DFT results

Ca2AsCl (No. 123) by PBEsol => energy of formation -1.7 eV/atom
PbZnAuCuSe4 (No. 82) by PBEsol (remark: without LO-TO splitting) => top optical phonon 208 cm-1
Al2AuZr2 (No. 127) by PET-OMat-S (machine-learned potential) => lowest optical phonon at the zone centre (negative if imaginary) 44.04 cm⁻¹
InZnRh2 (No. 123), ε_biax = +2% in the (110) plane by LDA => lowest optical phonon at the zone centre (negative if imaginary) 112.5 cm⁻¹
MoAs2 (No. 227) by HSE06 => energy of formation 0.7 eV/atom
GePb2Te3 (No. 164) by optB88-vdW => theoretical smallest direct gap 0.747 eV
CdAuCuSiTe4 (No. 82) by r2SCAN => density 6.444 g/cm³, mean distance to the nearest neighbour 2.618 Å, lattice constant a 6.244 Å, lattice constant c 12.05 Å, mean distance from Cu to its 4 nearest neighbours 2.565 Å, mean distance from Au to its 4 nearest neighbours 2.730 Å
AuRb3SeS (No. 161) by PET-OMAD-S (machine-learned potential) => lowest optical phonon at the zone centre (negative if imaginary) 46.14 cm⁻¹
CuAg2Pt3 (No. 164) by PBEsol => volume 15 Å³/atom
InAgSeS (No. 24) by r2SCAN => highest zone-centre vibration of the computed cell 307.9 cm⁻¹, energy of mixing from AgInSe2 and AgInS2 in the I-42d structure 2.534 meV/atom
Ga2PSb (No. 160), ε_biax = -1.2% in the (0001) plane by MACE-MPA-0 (machine-learned potential) => lowest optical phonon at the zone centre (negative if imaginary) 37.58 cm⁻¹
Ta10VMo (I4/mmm) by MACE-MPA-0 (machine-learned potential) => shear modulus (Hill average) 41.52 GPa, Young's modulus (Hill average) 116.8 GPa, highest zone-centre vibration of the computed cell 183.4 cm⁻¹, energy of mixing from Ta5V and Ta5Mo in the P4/mmm structure 2.654 meV/atom, Poisson's ratio (Hill average) 0.406, longitudinal speed of sound in a polycrystal 4.139 km/s
CdSrSi (No. 119) by PBEsol => energy of formation -0.4 eV/atom
fergusonite NbLaO4 (No. 15), ε_biax = -2% in the (010) plane by r2SCAN => energy relative to the unstrained cell 9.266 meV/atom, mean in-plane stress, positive in tension -5.416 GPa
HgCdS2 (No. 122) by HSE06 => theoretical band gap 1.2 eV
La3SnO (Pm-3m) by AM05 => bulk modulus 76 GPa